SnZrO3 (No. 14) by HSE → magnetic moment 0.00 μB per atom